r2SCAN+rVV10 predicts that HNMe2 adsorbed on bare CoSi2(111), ending in a Si-Co-Si trilayer (molecular adsorption, coverage 0.91 nm⁻²) has a shortest bond from adsorbate N to surface Si of 1.98 Å, a largest change in C-N bond length on adsorption of 0.033 Å, a largest change in C-H bond length on adsorption of -0.012 Å and a largest change in N-H bond length on adsorption of 0.011 Å.
r2SCAN+rVV10 predicts that NMe3 adsorbed on bare Si(100), with buckled dimers (p(2×2)) (molecular adsorption, coverage 0.85 nm⁻²) has a shortest bond from adsorbate N to surface Si of 1.98 Å, a largest change in C-N bond length on adsorption of 0.039 Å and a largest change in C-H bond length on adsorption of -0.014 Å.
vdW-DF2 predicts that HNEt2 adsorbed on bare NiSi(010), in the setting Pnma, whose b is the shortest axis (molecular adsorption, coverage 0.89 nm⁻²) (remark: the thin slab distorts; the surface is metastable, as it has a lower form) has a shortest bond from adsorbate N to surface Si of 2.08 Å.
rev-vdW-DF2 gives NH adsorbed on tetragonal MoSi$_2$(110) with mixed Mo/Si termination a shortest bond from adsorbate N to surface Si of 1.83 Å, a shortest bond from adsorbate N to surface Mo of 2.57 Å and a N-H bond length within the adsorbate of 1.03 Å.